DFT results

* Mo in place of one Nb atom 0.7 Å below the Si-terminated NbSi2(10-12) surface: r²SCAN+rVV10 on rescaled rev-vdW-DF2 geometries (remark: the same calculation in rev-vdW-DF2 missed its lab check on pure metals) reaction energy ΔE for host + Mo(s) → Mo-substituted host + Nb(s) 0.17 eV, energy of the impurity at this site relative to the same kind of site 4.1 Å deep (negative means more stable here) -0.20 eV
* O-precovered Ru(0001) (0.25 ML, hcp sites, 2×2), surface Ru atom (bonded to H and 9 Ru, and to B of the adsorbate; 1.2 Å below the adsorbate-free surface's top heavy atom; one of 2 alike) beside reacted BH3 (split into BH2 (on O and Ru) and H (on Ru)), coverage 0.99 per nm²: RPBE ΔSCF on r²SCAN+rVV10 geometries (remark: its lab check passed, but had no case like this; other products may be lower) Ru 3d5/2 core-level binding energy (CLBE, Fermi-level reference, aligned to one measured peak) 279.75 eV, Ru 3d5/2 core-level shift with respect to the substrate line -0.25 eV
* C2H2* → CHC* + H* on Hf/N-terminated HfN(100): harmonic transition-state theory on optB88-vdW//rev-vdW-DF2 (remark: the same calculation in rev-vdW-DF2 missed its lab check on barriers; the program warned about an electronic state) lg(k_fwd/s⁻¹) at 200 °C 4.1, lg(k_fwd/s⁻¹) at 300 °C 5.7, lg(k_fwd/s⁻¹) at 400 °C 6.8, 300 °C reverse rate constant per site at unit coverages, log10(k/s⁻¹) 4.3
* β-gallium oxide, complex of nitrogen at the oxygen position and carbon at the oxygen position (N_{O}–C_{O}), charge 0, spin 1/2, on the O site with 3 Ga at a mean 1.87 Å and the O site with 3 Ga at a mean 1.87 Å, about Cs symmetry: r²SCAN on HSE06 geometries (remark: this charge is never the stable one) summed spin population Σρ(C) 0.49 electrons, summed spin population Σρ(Ga) 0.20 electrons, summed spin population Σρ(N) 0.14 electrons, summed spin population Σρ(O) 0.17 electrons
* loss of F⁻ from gaseous RuFCl⁻ to give RuCl: ωB97M-V//ωB97X-D3(BJ) (remark: not checked against measurements) reaction energy for dissociation at 0 K 3.75 eV
* NiSi(111) slab with one Hf atom substituted at the Ni site 0.3 Å below its Ni/Si-terminated surface, axes b < a < c, Hf relaxes off the site: BEEF-vdW on rescaled rev-vdW-DF2 geometries (remark: the same calculation in rev-vdW-DF2 missed its lab check on pure metals) E_f(Hf_Ni) vs. solid Hf and FM bulk Ni 0.27 eV
* I2-type stacking fault in the (0001) plane of random substitutional hcp Ru0.917Ta0.083, without segregation: PBEsol on r²SCAN geometries (remark: the same calculation in r2SCAN missed its lab check) SFE 514 mJ/m²
* gas-phase reaction Ru(EtCp)(dmpd) + HF → Ru(EtCp)F + Hdmpd, dmpd: 2,4-dimethylpentadienyl: PBE0-D3(BJ) (remark: not checked against measurements) ΔH_298K for the reaction 170.3 kJ/mol, reaction entropy change at 298 K, 1 bar 93 J/(mol K)
* CoCp(CO)2 adsorbed on bare NiAl(110), coverage 1.08 per nm², intact: r²SCAN+rVV10 min. d(Co–Al), adsorbate Co to surface Al 2.48 Å, min. d(C–Ni), adsorbate C to surface Ni 1.87 Å, largest change in Co–C bond distance upon adsorption 0.179 Å, largest change in C–O bond distance upon adsorption 0.033 Å, maximum adsorption-induced C–C bond length change -0.021 Å
* CH3CCHCCH* → CH2CCHCCH* + H* on Co/Si-terminated CoSi(100): RPBE//rev-vdW-DF2 (remark: not checked against measurements) reaction energy with each species adsorbed separately 0.65 eV
* bare Cu(111) versus methylated amorphous SiO2 (a model of SiOCH), with 2.8 Si-CH3 and 1.4 OH per nm², initial uptake of (2,4-dimethylpentadienyl)(ethylcyclopentadienyl)ruthenium after the inhibitor bis(dimethylamino)dimethylsilane (100 Pa; a layer with a one-molecule gap in each cell wherever it stays, which leaves SiOCH with none), precursor at 10 Pa: transition-state theory on rev-vdW-DF2//r²SCAN+rVV10 (no better than guessing on published processes) (remark: this method missed its lab check on sticking probabilities; first steps on ideal surfaces, not a film's selectivity; one patch of a glass that a learned potential made; the limits are for a further step that takes 1 s or no time; the slab may have a lower form; this approach missed its lab check on selectivity; uptake on Cu(111) may be too high; uptake on SiOCH may be too low) lower bound on the uptake rate on Cu(111) relative to that on SiOCH at 150 °C, as log10 4.3, upper end of the range of log10(rate on Cu(111) / rate on SiOCH) for uptake at 150 °C 5.8
* zinc-blende ZnSe (space group F-43m), interstitial As, with the pure elements as reservoirs: HSE06 (remark: a lower state may be missing; not checked against measurements) formation energy for EF in the middle of the band gap 3.59 eV, lowest-formation-energy charge state at midgap 1 e, E_f(q = +1, EF = E_VBM) 2.38 eV, E_f(q = 0, EF = E_VBM) 3.91 eV, E_f(q = -1, EF = E_VBM) 5.56 eV
* P21/c ZrO2 with 6.25% of the cations replaced by Be, charge-balanced by O vacancies at 3.12% site concentration, stress-free, one quasi-random Zr30Be2O62 cell: PBEsol (remark: not checked against measurements) pseudocubic lattice parameter, shortest axis 5.141 Å, intermediate-length cell edge in the pseudocubic setting 5.170 Å, max(apc, bpc, cpc) 5.321 Å
* aqueous-phase scission of the Si-O linkage by OH⁻ in the Si(CH3)2(OH)-OSi(OH)3 cluster representing an organosilicate low-κ dielectric, 3 further explicit waters, etchant at 1 mol/L, associative path: LC-ωPBE-D3(BJ)/SMD//B3LYP-D4 (remark: this method missed its lab check; the change with temperature is unreliable) log10 of the Eyring rate constant per bond (s⁻¹) at 80 °C and 1 M etchant 0.4
* gas-phase oxidative addition Ru(PhEt) + H2O → RuH(PhEt)(OH), PhEt: ethylbenzene: r²SCAN-D4//ωB97X-D3(BJ) (ωB97X-V for some structures) (remark: the same calculation in ωB97M-V missed its lab check on activation energies) singlet TS enthalpy relative to isolated reactants (T = 298 K) -10.3 kJ/mol
* TS1 structure for attack of H3PO4 on Ga(OH)2(H2O)-AsH2 (a molecular model of GaAs) leading to Ga–As cleavage in water, no further explicit waters, etchant at 1 mol/L, a path on which the metal first binds the new group; at this point: Ga-O forms: B3LYP-D4/C-PCM interatomic distance r(Ga-As) for the bond to the departing group 2.408 Å, modulus of the imaginary frequency ωi 69 1/cm, interatomic distance r(Ga-O) for the developing bond 2.887 Å, entering group–reaction centre–leaving group angle 82 °
* a shorted capacitor of polar (Pca21) Hf0.5Zr0.5O2 (001) between Ti-ended TiN(111) electrodes, 8 cation planes thick, ordered alloy, rock-salt TiN strained to fit the film, abrupt single-domain model, polarization counted from cubic fluorite, with 1/2 F added for each outermost cation at its top interface, polarized toward the top interface: TASK on r²SCAN+rVV10 geometries (remark: not checked against measurements; sensitive to spin; the reference film became distorted at an interface) top-interface n-type SBH change from its stoichiometric value 0.32 eV
* W2CoB2 (space group Immm), r2SCAN structure, axes a < b < c: HSE06 Sharvin conductance per unit area through the (111) plane 0.731 ×10¹⁵ S/m²
* β-Si3N4 (space group P63/m), O on N's site, charge -2, spin 1/2, on the N site with 3 Si at a mean 1.74 Å, about C1 symmetry, nucleus: Si with 1 O at 1.65 Å and 3 N at 1.75 to 1.82 Å, with the most spin: PBEsol on HSE06 geometries (remark: this charge is never the stable one; the isotropic part lacks core polarization) ²⁹Si isotropic hyperfine coupling constant -263 MHz, ²⁹Si anisotropic hyperfine parameter b (with A∥ = a + 2b) -23.1 MHz
* InGaZnO4 (IGZO) (space group P2/m), diffusion of interstitial gold, with its cations ordered, path: the lowest for long-range travel along one line, charge +1: PBEsol (remark: depends on the cell's size; a rival form or path lies close; not checked against measurements) lowest eigenvalue of the saddle-point elastic dipole tensor relative to the orientation-averaged ground state (positive for lattice expansion) -14.2 eV, middle principal value of the elastic dipole difference between the transition state and the orientational average of the ground state, positive for expansion -3.9 eV, largest principal value of the saddle-point elastic dipole tensor relative to the orientationally averaged ground-state dipole tensor (positive for lattice expansion) 4.3 eV
* the reaction Si2H6* → 2 SiH3* on Si-terminated Mo5Si3(110): harmonic transition-state theory on optB88-vdW//rev-vdW-DF2 (remark: the same calculation in rev-vdW-DF2 missed its lab check on barriers; it probably has a faster way to split; a reactant or product has no intact minimum) 300 °C reverse rate constant per site at unit coverages, log10(k/s⁻¹) -3.9
* As dangling bond with two Ga and one Al back bonds near the interface between Al2O3 and As-terminated GaAs(001), 1.0 Å into the GaAs from interface 2, the lower As-terminated (001) face of GaAs against Al2O3, total charge 0, reaction: among the atoms of As• + HF, a step that breaks As-H and Al-F and forms As-H and Al-F: r²SCAN+rVV10 (remark: one path at one site in one model; a more direct path may be much lower; an end point may not be fully relaxed; more than one step, with one saddle converged; not checked against measurements) forward activation energy 1.96 eV, activation energy for the reverse reaction, Ea,r 0.84 eV
* bare Mo(110), reaction CHO2* → H* + CO2 at a full inhibitor layer of HCOOH (bound by HCOOH → CHO2* + ½ H2; 7.2 per nm²), 1.54 nm² cell: transition-state theory on optB88-vdW//r²SCAN+rVV10 (remark: r2SCAN+rVV10 missed its lab check on layers' densities and losses; a higher saddle may lie on the way) kB T² d ln k_fwd/dT at 250 °C 1.43 eV, log10 of the forward rate coefficient in s⁻¹ at 250 °C -0.1, common logarithm of the rate coefficient for the reverse process (per second) at 250 °C 7.3
* an isolated pair of neutral Ti and Mo atoms, lowest electronic state found, classical scattering by the repulsive part of the potential, Ti striking Mo at rest, by laboratory energy: scalar-relativistic r²SCAN (remark: not checked against measurements) Sn at 150 eV 241 eV Å², Sn at 450 eV 471 eV Å², Sn at 1499 eV 883 eV Å², Sn at 4497 eV 1330 eV Å²